Computed values

Crystal  Symmetry  System  Method  Minimum optical phonon frequency ω_min at the Γ point (imaginary modes negative) [1/cm]
C14H14N4O4  P-1, No. 2  at 4 GPa  rVV10  101.1
Co7Ge  Fm-3m  -  PET-OMat-S (machine-learned potential)  106.2
MgZn4Se4Te  Imm2, No. 44  -  PET-MAD-S 1.6+D3(BJ) (machine-learned potential)  45.71
Ru2Ta2C3  C2/m, No. 12  -  GGA-PBEsol  123.5